When CHCO(a) → CH(a) + CO(a) on the cobalt (0001) surface is calculated with rev-vdW-DF2, the C–C distance at the transition state (breaking bond) is 1.76 Å, the modulus of the imaginary harmonic frequency of the transition structure on a rigid slab is 409 1/cm, the net Bader charge of the adsorbate at the transition state is -0.80 e and the ZPE correction to the forward barrier is -0.05 eV.
We ran r2SCAN+rVV10 on the reaction O-H* + Ta(NMe2)5 → O-Ta(NMe2)4* + HNMe2 (Ta(NMe2)5 = pentakis(dimethylamido)tantalum) at a full inhibitor layer of bis(dimethylamino)dimethylsilane (bound by SiMe2(NMe2)2 + H* → SiC4H12N* + C2H7N; 2.1 per nm²), less one molecule per cell, on a-SiO2 slab with 4.1 surface OH per nm² (slab cell with a surface area of 1.45 nm²) (remark: one patch of a glass that a learned potential made; the reference layer relaxed to a lower form; the slab has a lower form) and found that its Bader charge of the reacting O atom at the transition state is -1.54 e, its Bader charge of the reacting H atom at the transition state is 0.59 e, its Bader charge of the reacting Ta atom at the transition state is 2.62 e and its Bader charge of the reacting N atom at the transition state is -1.21 e.
We ran transition-state theory with Eckart tunneling on PBE0-D3(BJ)//ωB97X-D3(BJ) on the gas-phase reaction WF6 + cyclo[OSiH2OSiH2OSiH2] → W(OSiH2OSiH2OSiH2F)F5 (second reactant: a molecular model of a siloxane ring of three Si; surface modeled: silica) (remark: not checked against measurements; part of the path wasn't followed, so the barrier may be higher) and found that its base-10 logarithm of the limiting high-pressure rate constant k_∞ in cm³ molecule⁻¹ s⁻¹ at 100 °C is -25.8, its base-10 logarithm of the limiting high-pressure rate constant k_∞ in cm³ molecule⁻¹ s⁻¹ at 200 °C is -23.4, its base-10 logarithm of the limiting high-pressure rate constant k_∞ in cm³ molecule⁻¹ s⁻¹ at 300 °C is -21.8 and its base-10 logarithm of the limiting high-pressure rate constant k_∞ in cm³ molecule⁻¹ s⁻¹ at 400 °C is -20.7.
We ran r2SCAN with a full core hole on an O atom (neighbours Ga at 1.85 Å (which has 4 O), Zn at 1.94 Å (4 O), In at 2.06 Å (5 O)) in amorphous phase of In-Ga-Zn-O with 3:1:2 cation stoichiometry (defect-free quenched configuration #3, spectral broadening 1 eV, measured ZnO peak used as the energy calibration standard) (remark: such values missed their lab check; a learned potential made the glass) and found that its photon energy at which the O K-edge absorption cross section first reaches 0.25 Mb is 532.18 eV, its spectral centroid E_c of the oxygen K-edge absorption in the range 528 to 548 eV is 538.57 eV, its X-ray absorption peak energy E_p (O K edge, 1st of 3 peaks) is 534.3 eV, its energy of the 2nd of 3 maxima in the oxygen K-edge X-ray absorption spectrum is 536.7 eV and its E_peak (O K-edge absorption, peak 3 of 3) is 542.4 eV.
When the reaction BCl3 → BCl2* + Cl* on clean p(2×2)-reconstructed Si(100) surface with asymmetric dimers (slab cell with a surface area of 1.18 nm²) is calculated with r2SCAN+rVV10 (remark: not checked against measurements), the adsorbed-product state energy with respect to the isolated reactants is -2.37 eV.
When the reaction of the SiO2 model cluster SiF3-OSi(OH)3 with HF2⁻ and NH4⁺ in water that breaks the Si–O bond (1 M pre-complexed etchant, +3 explicit H2O, associative route) is calculated with ωB97M-V/SMD//B3LYP-D4 (remark: this method missed its lab check; the change with temperature is unreliable), the free energy of activation ΔG_act (80 °C, max. rise from reactants or any prior minimum) is 25.1 kJ/mol and the common logarithm of the transition-state theory (TST) rate per bond per second with 1 molar pre-associated etchant at 80 °C is 9.1.
We ran r2SCAN meta-GGA on Cr on C's site in C (Fd-3m) (neutral, 2 unpaired electrons) and found that its Cr off-site displacement Δr is 0.01 Å.
When the reaction Si-O + HF → Si-F + H-O of one molecule with one Si-O bond in a-Hf2Si2O5N2 (final state, one site selected for a low TS, site geometry: d(Si–O) = 1.62 Å, ∠Si–O–Si = 132°, neighbors: 3 O + 1 N (attacked Si), 2 Si (leaving O)) is calculated with r2SCAN+rVV10 (remark: a learned potential made the glass; other bonds change too; the molecule splits at another bond first; the attacked bond doesn't fully break), the net atomic charge on the attacked Si (Bader) is 3.22 e, the Bader charge on the leaving O atom is -1.53 e, the Bader charge of the fluorine from the molecule is -0.86 e and the partial charge (Bader) on the transferred H is 0.67 e.
We ran ωB97X-D3(BJ) on gaseous CoF4⁺ (septet, cation of: cobalt tetrafluoride) (remark: a ground state's spin is unsure) and found that its minimum center–ligand bond length r(Co–F) is 1.681 Å, its longest Co–F distance from the central atom to a ligand is 2.120 Å, its smallest ∠(F–Co–F) is 93 deg and its largest F–Co–F bond angle is 118 deg.
When the [Ce(C5H7O2)(H2O)7]2+ cation in aqueous media (tricapped trigonal prismatic, doublet, ligand bound by 2 carbonyl O; ligand, in any protonation state: acetylacetonate) is calculated with B3LYP-D4/C-PCM with no outer waters, the r(O–H) for the most positive H is 0.970 Å, the zero-point vibrational energy is 724.3 kJ/mol and the ligancy of Ce is 9.
When a Ga atom (bonded to 4 O; 3.46 Å from the defect) at an O vacancy (charge 0; the missing O was bonded to 1 In and 3 Zn; nearest metals Zn at 1.7 Å, Zn at 1.9 Å, In at 2.0 Å, Zn at 2.5 Å and Ga at 3.5 Å) in amorphous InGaZnO4 is calculated with LAK on r2SCAN geometries (remark: such values missed their lab check; a learned potential made the glass; it may ionize in a larger cell), the ⁷¹Ga NMR quadrupolar coupling parameter C_Q is 19.7 MHz.
When a Zn atom (bonded to 4 O; 2.81 Å from the defect) at interstitial H (charge -1; as a hydroxyl; nearest metals Zn at 2.7 Å, In at 2.7 Å, In at 2.8 Å, Zn at 2.8 Å and In at 3.0 Å) in amorphous In-Zn oxide (In:Zn = 1:1) is calculated with LAK on r2SCAN geometries (remark: such values missed their lab check; a learned potential made the glass; it may ionize in a larger cell; metals trap two of the electrons, and in HSE06 such forms are almost never as stable as charge +1; includes a lasting rearrangement of the glass), the ⁶⁷Zn quadrupolar coupling constant C_Q is 27.8 MHz.